First-principles data

Formula  Theory  Energy relative to the starting structure [eV]
Si: the Si(001) surface with 1 Cl, 2 F and 1 H added, structure 50e5e0  r²SCAN  -1.87